First-principles data

At the LDA level, MgZr6Bi2 (P31m) shows a density of states within about 0.4 eV of the Fermi level of 0.887 states/eV per atom.
According to vdW-DF2, a neutral Ta-on-Ge antisite in Ta4AlGe (I422) (24-atom cell) has a density of states within about 0.4 eV of the Fermi level of 0.719 states/eV per atom.
At the LDA level, neutral V(Si) (next to 5 Si, 4 Ti and 1 W) in orthorhombic Ti₃WSi₈ (C222) (24-atom cell) shows a density of states within about 0.4 eV of the Fermi level of 0.390 states/eV per atom.
At the r²SCAN level, trigonal W₃CrCN₃ (P3m1) shows a density of states within about 0.4 eV of the Fermi level of 0.513 states/eV per atom.